Simulation summary

HSE06 ΔSCF on r2SCAN geometries run on zinc-blende ZnSe (space group F-43m, no. 216), In–Cl complex (In_{Zn}–Cl_{Se}), charge 0, atom: Cl with 3 Zn at 2.37 to 3.02 Å and 1 In at 2.94 Å, part of the defect (remark: such values missed their lab check, which had only other elements) finished: Cl 2p core-level shift with respect to Cl_Se in the +1 charge state = -1.20 eV
r2SCAN ΔSCF run on monoclinic ZrO₂, Si–Cl complex (Si_{Zr}–Cl_{O}), charge +1, on the O site with 3 Zr at 2.05 to 2.16 Å, atom: Cl with 1 Si at 2.32 Å, 2 Zr at 2.52 to 2.54 Å and 7 O at 2.71 to 2.96 Å, part of the defect (remark: such values missed their lab check, which had only other elements) finished: Cl 2p core-level shift with respect to Cl_O in the +1 charge state = -0.26 eV, initial-state contribution to the Cl 2p core-level shift relative to substitutional Cl on the O site in charge state +1 = -0.26 eV, Cl 2p XPS shift due to final-state effects (referenced to chlorine substituting for oxygen in the +1 charge state) = 0.00 eV
HSE06 ΔSCF on r2SCAN geometries run on 4H-SiC (space group P6₃mc, no. 186), O–Cl complex (Oᵢ–Cl_{C}), 4H polytype, charge +3, on the C site with 4 Si at 1.88 to 1.90 Å, atom: Cl with 4 Si at 2.25 to 2.34 Å and 1 O at 2.55 Å, part of the defect (remark: such values missed their lab check, which had only other elements) finished: Cl 2p core-level shift with respect to Cl_C in the +3 charge state = -0.04 eV